{"compound": "Mg5Al2", "space_group": "Ibam", "system": "(110) surface", "method": "r2SCAN", "surface energy [J m-2]": 0.7}
{"compound": "MgZn15Nb8N24", "space_group": "P1", "method": "r2SCANh", "magnetization M [μ_B/atom]": 0.0}
{"compound": "Co4GaGe3(21-31) slab", "space_group": "R3", "method": "RPBE", "surface energy [J m-2]": 1.2}
{"compound": "BiOS", "space_group": "Cmce", "method": "the study of doping limits (r2SCAN, against HSE06's band edges)", "lowest Fermi level attainable by p-type doping, referenced to the VBM [eV]": -0.15, "n-type pinning energy below the CBM [eV]": 1.13}
{"compound": "ordered In1.75Ga0.25Si2O7", "space_group": "C2", "method": "r2SCANh", "theoretical bandgap energy [eV]": 4.7}
{"compound": "Fe2AlO4 spinel", "space_group": "Fd-3m", "method": "r2SCAN", "magnetization M [μ_B/atom]": 1.3}
{"compound": "Ba3Sn2O7", "space_group": "I4/mmm", "method": "r2SCAN", "formation enthalpy [eV atom⁻¹]": -2.6}
{"compound": "Tl2CeAg2Te4", "space_group": "C2/m", "method": "r2SCAN+rVV10", "rigidity modulus [GPa]": 15, "E [GPa]": 40}
{"compound": "Zr7N8", "space_group": "C2/m", "method": "r2SCAN+rVV10", "average volume per atom [Å³ per atom]": 13}
{"compound": "In32O47S", "space_group": "C2", "method": "r2SCANh", "average volume per atom [Å³ per atom]": 13}
{"compound": "Ca2CrNbO6", "space_group": "P21/c", "method": "PBEsol", "maximum atomic magnetic moment μ_max [Bohr magnetons]": 2.18, "net magnetization [T]": 0.00, "energy change from FM to the most stable non-FM ordering [meV per magnetic atom]": -48}
{"compound": "Zn35MnO36", "space_group": "P3m1", "method": "HSE06", "theoretical bandgap energy [eV]": 1.9}